{"compound": "Ru(0001) surface covered by a quarter monolayer of oxygen on hcp sites in a (2×2) pattern", "system": "reaction Hf(NMe2)4 → C8H23HfN4* + H* (by C-H scission, on the surface's metal atoms; Hf(NMe2)4 = tetrakis(dimethylamido)hafnium) at a full inhibitor layer of aniline (bound by aniline → C6H6N* + ½ H2; 4.0 per nm²), surface cell area 1.76 nm², p = 10 Pa", "method": "transition-state theory on optB88-vdW//r²SCAN+rVV10", "remark": "not checked against measurements; with estimated vibrations", "Arrhenius activation energy of the reaction from the adsorbed state (250 °C) [eV]": 1.48, "log10 of the rate constant of the reaction from the adsorbed state in s⁻¹ (250 °C)": -4.6, "log10 of the reaction probability per collision (250 °C)": -16.3}
{"compound": "amorphous Al₂O₃ with 7.2×10¹⁴ OH/cm²", "system": "reaction [C8H11O2Si]* + Mo(CO)6 → [C8H11O2Si]Mo(CO)5* + CO at a full inhibitor layer of trimethoxy(phenyl)silane (bound by SiPh(OMe)3 + H* → SiC8H11O2* + CH4O; 1.8 per nm²), surface cell area 1.11 nm², p = 10 Pa", "method": "transition-state theory on r²SCAN+rVV10", "remark": "not checked against measurements; one patch of a glass that a learned potential made; the slab has a lower form; with estimated vibrations", "log10 of the net rate per site in s⁻¹, ignoring competing reactions (150 °C)": -8.8, "log10 of the net rate per site in s⁻¹, ignoring competing reactions (250 °C)": -7.1, "log10 of the net rate per site in s⁻¹, ignoring competing reactions (350 °C)": -5.9}
{"compound": "amorphous SiO2 with 4.1 OH per nm²", "system": "bis(ethylcyclopentadienyl)ruthenium adsorbed on a full inhibitor layer of phenylphosphonic acid (bound by PhPO3H2 + OH* → PC6H6O3* + H2O; 3.4 per nm²), less one molecule per cell,, 1.45 nm² cell, gas at 10 Pa", "method": "transition-state theory on ωB97M-V//r²SCAN+rVV10", "remark": "not checked against measurements; one patch of a glass that a learned potential made; the slab has a lower form; with estimated vibrations", "log10 of the equilibrium fractional coverage by the intact molecule, ignoring reactions (250 °C)": -6.7}
{"compound": "Cu (111), bare", "system": "reaction Ru(EtCp)2 → C14H17Ru* + H* (by C-H scission; Ru(EtCp)2 = bis(ethylcyclopentadienyl)ruthenium) at a full inhibitor layer of butyl(dimethylamino)dimethylsilane (bound by SiMe2(nBu)(NMe2) → SiC8H20N* + ½ H2; 1.3 per nm²), less one molecule per cell,, 1.48 nm² periodic slab model", "method": "r²SCAN+rVV10", "remark": "not checked against measurements; the inhibitors move aside, over an unknown barrier", "reaction energy (from the separated reactants to the adsorbed products) [eV]": -0.20}
{"compound": "amorphous HfO₂ with 6.7×10¹⁴ OH/cm²", "system": "reaction [C2H3O2]* + HfCp(OMe)3 → OMe* + [C2H3O2]Hf(C5H5)(OMe)2* (HfCp(OMe)3 = (cyclopentadienyl)trimethoxohafnium) at a full inhibitor layer of acetic acid (bound by AcOH + OH* → C2H3O2* + H2O; 6.7 per nm²), less one molecule per cell,, 1.19 nm² periodic slab model", "method": "optB88-vdW//r²SCAN+rVV10", "remark": "not checked against measurements; one patch of a glass that a learned potential made", "reaction energy (from the separated reactants to the adsorbed products) [eV]": -1.46}
{"compound": "Ir (111), bare", "system": "reaction MoO2Cl2 → MoO2Cl* + Cl* at a full inhibitor layer of aniline (bound by aniline → aniline*; 1.3 per nm²), surface cell area 1.59 nm², p = 10 Pa", "method": "transition-state theory on rev-vdW-DF2//r²SCAN+rVV10", "remark": "not checked against measurements; the product can fall back, so it assumes a further step that takes 1 s; with estimated vibrations", "log10 of the net rate per site in s⁻¹, ignoring competing reactions (250 °C)": 2.0, "log10 of the net rate per site in s⁻¹, ignoring competing reactions (400 °C)": 1.7, "log10 of the net rate per site in s⁻¹, ignoring competing reactions (550 °C)": 1.1}
{"compound": "dimerized Si(100)-(2×1) surface saturated with one H atom per dimer atom", "system": "reaction Ru(acac)2(CO)2 → RuC12H14O6* (in which the surface's Si-Si bond parts; Ru(acac)2(CO)2 = bis(acetylacetonato)dicarbonylruthenium), surface cell area 2.36 nm², p = 10 Pa", "method": "transition-state theory on r²SCAN+rVV10", "remark": "this method missed its lab check on sticking probabilities; with estimated vibrations", "log10 of the prefactor of the reaction from the adsorbed state in s⁻¹ (250 °C)": 12.8, "log10 of the rate constant of the reaction from the adsorbed state in s⁻¹ (250 °C)": -9.0}
{"compound": "TiN(111) ending in a complete oxygen layer at the would-be nitrogen sites, with every third O atom bonded to H", "system": "H2 adsorbed on a full inhibitor layer of trimethoxy(propyl)silane (bound by Si(nPr)(OMe)3 + H* → SiC5H13O2* + CH4O; 1.8 per nm²), 1.62 nm² periodic slab model", "method": "r²SCAN+rVV10", "change in the cell's dipole moment on adsorption (positive if its positive end points outward) [e Å]": -0.03, "change in work function on adsorption [eV]": 0.02, "zero-point correction to the adsorption energy [eV]": 0.06, "harmonic entropy of adsorption (250 °C, 1 bar) [J/(mol K)]": -76}